At the HSE06 (relaxed in HSE06) level, the O-site F dopant in amorphous InGaZnO (In/Ga/Zn = 1/1/2) (site-averaged) (remark: a learned potential made the glass; not checked against measurements; a lower hop is often missed; one hop doesn't show how mobile it is; the sites that gave a value needn't be typical) shows a lowest Em for one F hop, q = +1 of 1.62 eV. At the RPBE//rev-vdW-DF2 level, N2 adsorbed on Mo(110) with a precoverage of 2.9 (CH3)3CN nm⁻² (lateral cell area: 1.75 nm²) (remark: the same calculation in rev-vdW-DF2 missed its lab check on clean surfaces) shows an adsorption energy, with more negative values meaning stronger binding of -0.47 eV. At the r2SCAN+rVV10 level, polar orthorhombic (Pca21) Hf0.5Zr0.5O2 with Zn on 6.25% of the cation sites and W on 6.25% of the cation sites (stress-free, one quasi-random Hf14Zr14Zn2W2O64 cell) shows an effective coordination number of W of 6.3, a d_mean(W), bond length of 1.968 Å, an effective coordination number of O of 3.3 and a d_mean(O), bond length of 2.114 Å. According to r²SCAN, Cu (fcc) sigma-9 (114)[1-10] symmetric tilt boundary containing Zr (Cu substitutional site, 0.6 Å off the boundary plane, 1 solute/1.08 nm²) (remark: this method missed its lab check) has a segregation energy ΔE_seg from a bulk Cu substitutional site (negative if bound) of -0.03 eV. At the B2GP-PLYP-D3(BJ)//ωB97X-D3(BJ) level, the gas-phase ion-pair formation e⁻ + MgPh2 → MgPh⁺ + Ph⁻ + e⁻ (remark: not checked against measurements) shows a 0 K thermochemical limit for the reaction of 8.60 eV. According to LAK on r2SCAN geometries, Mo-doped MgZnO2 (Pmc2₁), 12.5% Mo_Zn, 2.6×10²¹ cm⁻³ (ordered alloy host, neutral dopants in a periodic supercell, lattice fixed at undoped r2SCAN values, Cs site, without spin-orbit coupling) (remark: not checked against measurements; the host is distorted throughout the cell; another form is close in energy, and other methods may prefer it; the conduction band edge is ill-defined) has a doping-induced energy shift of the lowest sublevel of the split minority-spin conduction band minimum of -1.560 eV, a spectral weight of the lowest minority-spin CBM-derived level of 31 %, a doping-induced shift of the second-lowest level of the split conduction band edge (minority spin) of 1.187 eV, a 2nd-lowest Ec sublevel spectral weight (minority spin) of 41 %, a change on doping of the energy of the third-lowest level split off the conduction band edge, minority-spin channel of 1.848 eV and a minority-spin weight of the third-lowest level split from the CBM of 11 %. At the HSE06 on r2SCAN geometries level, an O atom (bonded to 4 Zn; 2.69 Å from the defect) at interstitial H (charge +1; as a hydroxyl; nearest metals Zn at 2.3 Å, Zn at 2.5 Å, Zn at 2.5 Å, Zn at 2.5 Å and In at 2.6 Å) in amorphous In-Zn-O with In:Zn = 1:3 (remark: such values missed their lab check; a learned potential made the glass) shows a NQCC C_Q for ¹⁷O of -2.32 MHz. At the r²SCAN level, Ta_{i} migration in cubic Ni3Si (#221) (remark: not checked against measurements; a lower, disordered structure isn't counted) shows a migration energy for three-dimensional diffusion of 2.16 eV and a dissolution energy of Ta at the rate-limiting saddle point (reference: bulk tantalum) of 6.27 eV. At the ωB97M-V//r2SCAN+rVV10 level, Cl2/In0.5Ga0.5As(110), clean surface (coverage 0.69 per nm², reacted: split into Cl (on In) and Cl (on As), 1 Cl-Cl bond opened) (remark: the same calculation in r2SCAN+rVV10 missed its lab check; the alloy is an ordered stand-in; other products may be lower) shows a reactive chemisorption energy, gas-phase reference (negative = exothermic) of -3.36 eV. According to DD-PBE0 on HSE06 geometries, C on O's site next to Ge on Ga's site in beta-Ga2O3 (C2/m) (charge 0, spin 1/2, on the Ga site with 4 O at a mean 1.84 Å and the O site with 3 Ga at a mean 1.87 Å, about C1 symmetry, nucleus: O with 1 Ge at 1.81 Å and 3 Ga at 2.03 to 2.22 Å, 2.96 Å from the atom with the most spin) has an isotropic hyperfine parameter a for ¹⁷O of -6.47 MHz, an anisotropic ¹⁷O hyperfine coupling constant b (A∥ = a + 2b) of -1.94 MHz, a ¹⁷O nuclear quadrupole coupling e²Qq/h of -4.48 MHz and a net spin within the atom's Voronoi cell of 0.010 electrons. At the harmonic transition-state theory on RPBE//rev-vdW-DF2 level, the reaction cyclo[CH(CH3)CH2CH2CH2CH2]* → cyclo[C(CH3)CH2CH2CH2CH2]* + H* on Al-terminated D023-ZrAl3(110) (remark: the reactant is unbound in this method, so this means little) shows a log10 k_fwd (s⁻¹) at 200 °C of -4.4, a log10 k_fwd (s⁻¹) at 300 °C of -1.5 and a log10 k_fwd (s⁻¹) at 400 °C of 0.5. According to HSE, the Sc-Ca pair (Sc_{Ga}–Ca_{Ga}) in hexagonal GaN (charge +1, spin 1, about Cs symmetry, nucleus: Ga with 4 N at 1.92 to 1.96 Å, 1.96 Å from the atom with the most spin, mean of 2 alike) (remark: the isotropic part lacks core polarization) has a smallest-magnitude principal value of the ⁶⁹Ga hyperfine tensor of -48.1 MHz, a ⁶⁹Ga principal hyperfine coupling constant (second largest in magnitude) of -50.3 MHz and a largest-magnitude principal value of the ⁶⁹Ga hyperfine tensor of -51.3 MHz. At the r2SCAN ΔSCF on r2SCAN+rVV10 geometries level, an F atom (bonded to C, and to Al of the surface) of intact adsorbed hexafluorobutadiene on amorphous Al2O3 bearing 7.2 fluorine atoms per square nanometer (areal coverage of 0.90 per square nanometer) (remark: its lab check passed, but had no case like this; one small patch, and a learned potential made the glass; the surface is metastable, as it has a lower form) shows a F 1s BE (vs. E_vac of the adsorbate-free surface, one-point calibration to experiment) of 694.74 eV. According to HSE, the O-Mg pair (O_{N}–Mg_{Al}) in 2H-AlN (charge +1, spin 1/2, about Cs symmetry, nucleus: N with 3 Al at 1.91 Å and 1 Mg at 2.21 Å, with the most spin) has an integrated p spin density inside the atomic PAW sphere of 0.411 electrons. At the r2SCAN+rVV10//rev-vdW-DF2 level, Ir(100): cyclo[CH2CH2CH2CH2CH]* → cyclo[CH2CH2CH2CHCH]* + H* (remark: not checked against measurements) shows a ΔEr (each adsorbed species calculated separately) of -0.79 eV. At the r2SCAN+rVV10 level, the reaction O-Zr(NEtMe)3* + N2H4 → O-Zr(NEtMe)2(NHNH2)* + HNEtMe (co-reactant's ligand exchange; following O-H* + Zr(NEtMe)4 → O-Zr(NEtMe)3* + HNEtMe; the grafted Zr is bonded to one O and one OH of the surface) on α-cristobalite SiO2(101) with 4.9 single silanols per nm² (1.63 nm² cell) (remark: this method missed its lab check on barriers; a barrierless path may exist; a higher saddle may lie on the way; a lower path may exist) shows a reaction barrier with respect to the adsorbed initial state of 0.70 eV and an energy of the transition state with respect to the infinitely separated reactants of -0.24 eV.